DFT results

Calculations on a free-standing (101) film of 8 cation layers cut from polar orthorhombic (Pca21) HfO2 (polar axis c, with 3 HF taken up on each face per 36 Å² cell) with r²SCAN+rVV10 (remark: the same calculation in HSE06 missed its lab check; it may have no barrier to the lower form; sensitive to the arrangement of H; only metastable; the k-mesh can miss a band edge) yield an ionization energy from the bulk VBM at the positive polar surface of 6.54 eV and an ionisation energy I from bulk E_v at the surface with negative bound charge of 8.61 eV. With HSE06 on r²SCAN+rVV10 geometries, we obtain for a free-standing ZrO2 slab (parent phase: non-polar orthorhombic Pbcn, orientation: (111), cation layers: 2) (indexed on a 5.0 × 5.6 × 5.2 Å cell, bare) (remark: not checked against measurements; the Pbcn crystal isn't quite a minimum; it may have no barrier to the lower form; only metastable; the k-mesh can miss a band edge) an ionization energy averaged over both surfaces of 7.81 eV, an E_vac − E_CBM averaged over both faces of 2.31 eV and a calculated band gap (counting any surface states) of 5.5 eV. With one-shot HSE06 on r²SCAN+rVV10 orbitals and geometries, we obtain for a free-standing (110) slab of tetragonal (P42/nmc) Hf0.5Zr0.5O2 with 4 cation layers (indexed on a 3.6 × 3.6 × 5.2 Å cell, Hf and Zr in alternate planes, with 2 H2O taken up on each face per 26 Å² cell) (remark: not checked against measurements; sensitive to the arrangement of H; the k-mesh can miss a band edge) an ionization energy averaged over both surfaces of 6.66 eV, an E_vac − E_CBM averaged over both faces of 0.52 eV and a calculated band gap (counting any surface states) of 6.1 eV. With HSE06 on r²SCAN+rVV10 geometries, we obtain for a free-standing (101) film of 2 cation layers cut from rutile (P42/mnm) TiO2 (bare) (remark: this method missed its lab check; the k-mesh can miss a band edge) an ionisation energy from the bulk band edge (mean of both faces) of 7.20 eV. With r²SCAN+rVV10, we obtain for free-standing wz-ZnO(10-10) (bulk space group P6_3mc, thickness of 6 cation layers) (2×1 cell, with 1 × (O added as a peroxide) on each face per 34 Å² cell) (remark: not checked against measurements; the k-mesh can miss a band edge) an ionization energy averaged over both surfaces of 6.41 eV, an E_vac − E_CBM averaged over both faces of 5.71 eV and a calculated band gap (counting any surface states) of 0.7 eV.